Computed values

crystal & space group & case & method & remark & result \\
\hline
4H-SiC & - & antisite Si on the C sublattice next to an As substitutional on Si, 4H polytype, charge 0, spin 1/2, on the hexagonal site of C and the quasi-cubic site of Si, about Cs symmetry, nucleus: Si with 4 C at 1.86 to 1.89 Å, 2.81 Å from the atom with the most spin, mean of 2 alike & PBEsol on HSE06 geometries & this charge is never the stable one & Voronoi spin population of the atom 0.020 electrons \\
diamond cubic Si & Fd-3m & In on Si's site next to interstitial Ni, charge 0, spin 1/2, about Cs symmetry, nucleus: Si with 4 Si at 2.33 to 2.45 Å and 1 Ni at 2.37 Å, 2.37 Å from the atom with the most spin, mean of 2 alike & PBEsol on HSE06 geometries & - & Voronoi spin population of the atom 0.012 electrons \\
diamond-cubic Ge & Fd$\bar{3}$m & substitutional N dopant next to a substitutional C dopant, at the measured lattice, charge 0, spin 1/2, about C3v symmetry, nucleus: Ge with 4 Ge at 2.44 to 2.47 Å, 3.54 Å from the atom with the most spin, mean of 3 alike & r2SCAN on HSE06 geometries & - & Voronoi spin population of the atom 0.042 electrons \\
alpha-quartz SiO2 & P3221 & Ge on Si's site next to Sn on Si's site, charge -1, spin 1/2, about C1 symmetry, nucleus: O with 1 Si at 1.59 Å and 1 Sn at 2.02 Å, 2.02 Å from the atom with the most spin & r2SCAN on HSE06 geometries & a lower, rearranged state exists & Voronoi spin population of the atom 0.157 electrons \\
ferroelectric orthorhombic HfO$_{2}$ & - & vacancy on the O sublattice next to an Al substitutional on Hf, charge 0, spin 1/2, on the O site with 4 Hf at a mean 2.18 Å, about C1 symmetry, nucleus: Hf with 6 O at 2.03 to 2.21 Å, with the most spin & DD-PBE0 on HSE06 geometries & the electron may be partly the host's own & Voronoi spin population of the atom 0.284 electrons \\
monoclinic ZrO$_{2}$ & P2$_{1}$/c & Ta substitutional on Zr next to a C substitutional on O, charge 0, spin 1/2, on the O site with 4 Zr at a mean 2.21 Å, about C1 symmetry, nucleus: Zr with 6 O at 2.04 to 2.31 Å and 1 C at 2.25 Å, 2.25 Å from the atom with the most spin & DFT-HSE06 & this charge is never the stable one & Voronoi spin population of the atom 0.028 electrons; s-projected spin magnetization within the atom's PAW sphere 0.005 electrons; p contribution to the site's PAW-sphere spin magnetisation 0.003 electrons; atomic d spin population ρ$_{d}$ (PAW sphere) 0.012 electrons; atomic f spin population ρ$_{f}$ (PAW sphere) 0.001 electrons \\
HfZrO4 & Pc & Co on Hf's site, polar orthorhombic phase, Hf and Zr in alternate (001) planes, charge +1, spin 1, about C1 symmetry, nucleus: Hf with 7 O at 2.01 to 2.55 Å, 4.09 Å from the atom with the most spin & PBEsol on HSE06 geometries & a lower, rearranged state exists; the ground state is unsure; another electronic state than HSE06's & Voronoi spin population of the atom -0.006 electrons \\
alpha-Al2O3 & R-3c & Mn on Al's site, charge -1, spin 5/2, about C3 symmetry, nucleus: Mn with 6 O at 1.99 to 2.21 Å, part of the defect and with the most spin & r2SCAN on HSE06 geometries & - & Voronoi spin population of the atom 4.527 electrons \\
zinc-blende SiGe & - & Mn in an interstitial position, an ordered alloy, charge +2, spin 5/2, about Td symmetry, nucleus: Si with 4 Ge at 2.40 Å, 6.07 Å from the atom with the most spin, mean of 12 alike & DFT-HSE06 & - & Voronoi spin population of the atom 0.004 electrons; p contribution to the site's PAW-sphere spin magnetisation 0.002 electrons \\
hexagonal La$_{2}$O$_{3}$ & - & vacancy on the O sublattice next to an Al substitutional on La, charge +1, spin 1/2, on the O site with 6 La at a mean 2.73 Å, about Cs symmetry, nucleus: La with 6 O at 2.34 to 2.77 Å, 3.89 Å from the atom with the most spin, mean of 2 alike & PBEsol on HSE06 geometries & - & Voronoi spin population of the atom 0.148 electrons \\
hafnon (HfSiO$_{4}$) & - & La substitutional on Hf next to a La substitutional on Hf, charge 0, spin 1, about C1 symmetry, nucleus: La with 8 O at 2.27 to 2.52 Å, part of the defect, 6.05 Å from the atom with the most spin & DFT-HSE06 & the defect's images may have set the spin's place & Voronoi spin population of the atom 0.014 electrons; s-projected spin magnetization within the atom's PAW sphere 0.002 electrons; p contribution to the site's PAW-sphere spin magnetisation 0.022 electrons; atomic d spin population ρ$_{d}$ (PAW sphere) -0.010 electrons \\
ZB GaAs & - & vacancy on the Ga sublattice next to a Te substitutional on As, charge -1, spin 1/2, about Cs symmetry, nucleus: As with 3 Ga at 2.45 Å, with the most spin & DD-PBE0 on HSE06 geometries & sensitive to the k-mesh & Voronoi spin population of the atom 0.376 electrons \\
wurtzite GaN & P63mc & Cd on Ga's site next to Mn on Ga's site, charge -1, spin 2, about Cs symmetry, nucleus: N with 1 Mn at 1.87 Å, 2 Ga at 1.90 Å and 1 Cd at 2.22 Å, 1.87 Å from the atom with the most spin & r2SCAN on HSE06 geometries & - & Voronoi spin population of the atom -0.021 electrons \\
rutile SnO2 & P42/mnm & Cr on Sn's site, charge +1, spin 1/2, about D2h symmetry, nucleus: Sn with 6 O at 2.06 to 2.09 Å, 5.87 Å from the atom with the most spin, mean of 4 alike & DFT-HSE06 & the ground state is unsure & Voronoi spin population of the atom 0.000 electrons \\
zinc-blende GaP & F$\bar{4}$3m & Sb substitutional on Ga, charge -1, spin 1/2, about C3v symmetry, nucleus: P with 4 Ga at 2.34 to 2.36 Å, 5.51 Å from the atom with the most spin, mean of 3 alike & r2SCAN on HSE06 geometries & - & Voronoi spin population of the atom 0.010 electrons \\
wurtzite AlN & - & Zr substitutional on Al next to a S substitutional on N, charge -1, spin 1/2, about C1 symmetry, nucleus: Zr with 4 N at 2.13 to 2.50 Å and 1 S at 2.42 Å, part of the defect and with the most spin & PBEsol on HSE06 geometries & the ground state is unsure & Voronoi spin population of the atom 0.431 electrons \\